Calculated properties

Calculations on the (110) surface plane of SnCs$_{2}$Br$_{2}$I$_{4}$ (space group Imm2) (13.7 Å thick film) with GGA-PBE yield a mean nearest-neighbor separation of 3.053 Å, a slab thickness d between the centres of the outermost atoms of 10.29 Å and a minimum interatomic distance of 2.659 Å.

Calculations on the (001) surface plane of zirconium disilicide (space group Fddd) (6.7 Å thick film) with GGA-PBEsol yield a mean nearest-neighbor separation of 2.573 Å, a slab thickness d between the centres of the outermost atoms of 4.511 Å and a minimum interatomic distance of 2.505 Å.

With GGA-PBEsol, we obtain for a (100) film of TiO2 (about 14 Å thick, with S for the outermost O) a mean nearest-neighbor separation of 1.959 Å, a thickness between the outermost atoms of 14.53 Å and a substituent–host nearest-neighbor distance in the film of 2.318 Å.

Calculations on the (001) surface plane of yttrium nitride (space group Fm-3m) (7.2 Å thick film) with LDA yield a mean nearest-neighbor separation of 2.327 Å, a slab thickness d between the centres of the outermost atoms of 4.692 Å and a minimum interatomic distance of 2.308 Å.